[HSE06] trigonal KYVCl6 in P-31c: sizes of the largest moments within atomic spheres (V) = 2.51 μB
[r2SCAN] triclinic PdGaF6 in P-1: elastic constant (C45) = -4.7 GPa, elastic constant (C46) = 11.2 GPa, elastic constant (C56) = 25.4 GPa
[HSE06] monoclinic CoCrSe4 in P2/m: computed band gap = 0.00 eV
[r2SCAN+rVV10] K4LaTb3Se8 in R-3m: electron density of states mass = 1.1 m_e, effective density of conduction states at 300 K = 2.8e+19 per cm³, distance to the next conduction band = 0.00 eV, hole mass = 0.78 m_e, hole density of states mass = 1.5 m_e, effective density of valence states at 300 K = 4.6e+19 per cm³
[r2SCAN] tetragonal MnIr2Al3 in P4/mmm: elastic constant (C11) = 357 GPa, elastic constant (C12) = 85.0 GPa, elastic constant (C13) = 123 GPa, elastic constant (C33) = 193 GPa, elastic constant (C44) = 136 GPa, elastic constant (C66) = 120 GPa
[r2SCAN] monoclinic Mn2Pd8Al in C2/m: electrons per atom (filled shells, Mn 3d) = 5.4, band centre from the Fermi level (filled shells, Mn 3d) = -3.20 eV, electrons per atom (filled shells, Pd 4d) = 9.4, band centre from the Fermi level (filled shells, Pd 4d) = -2.80 eV, electrons per atom (filled shells, Al 3p) = 2.0, band centre from the Fermi level (filled shells, Al 3p) = -3.86 eV
[r2SCAN + SOC] C14H19NO in P21: valence spin splitting = 0.00 meV, conduction spin splitting = 0.00 meV
[r2SCAN] tetragonal Y2ZrN3 in I4/mmm: elastic constant (C11) = 379 GPa, elastic constant (C12) = 112 GPa, elastic constant (C13) = 89.8 GPa, elastic constant (C33) = 402 GPa, elastic constant (C44) = 139 GPa, elastic constant (C66) = 154 GPa
[r2SCAN+U+rVV10] Fr2CuMoCl6 in Fm-3m: mean Bader basin volume (Fr) = 36.3 Å³, mean Bader basin volume (Cu) = 12.6 Å³, mean Bader basin volume (Mo) = 14.5 Å³, mean Bader basin volume (Cl) = 26.7 Å³
[r2SCAN+rVV10 shifted to the HSE06 gap] triclinic C16H26Cl2CoN2O2 in P-1: refractive index at 589 nm (at 43° from b) = 1.53, refractive index at 589 nm (at 27° from a) = 1.71, refractive index at 589 nm (at 6° from c) = 1.74
[r2SCAN+rVV10] cubic Fr2AgAmI6 in Fm-3m: states at the Fermi level per eV per atom of its element (Ag 4d) = 0.15, states at the Fermi level per eV per atom of its element (Am 6d) = 0.036, states at the Fermi level per eV per atom of its element (Am 5f) = 3.42, states at the Fermi level per eV per atom of its element (I 5p) = 0.29
[r2SCAN] Gd(SH)3 in P63/m: energy of formation = -0.95 eV per atom
[r2SCAN+rVV10] V2O5 in C2/m: gap slope with pressure = -75.5 meV/GPa, computed gap slope with log volume = 3.60 eV, computed least direct gap slope with log volume = 2.02 eV, hydrostatic bulk modulus = 47.7 GPa [measured: V2O5 (Pmmn): bulk modulus 50 GPa]
[r2SCAN] orthorhombic Mg6Cu2Al in Immm: absorption of a small sphere in water (400 to 700 nm) = 8.2 μm²/μm³, absorption of a small sphere in water (700 to 1350 nm) = 1.8 μm²/μm³
[r2SCAN+rVV10] Ag6ThBr12 in R-3: mean Bader basin volume (Ag) = 20.6 Å³, mean Bader basin volume (Th) = 21.2 Å³, mean Bader basin volume (Br) = 33.5 Å³
[r2SCAN+U+rVV10] Cs3Fe2Br9 in P63/mmc: mean Bader charge (Cs) = 0.86 e, mean Bader charge (Fe) = 1.47 e, mean Bader charge (Br) = -0.61 e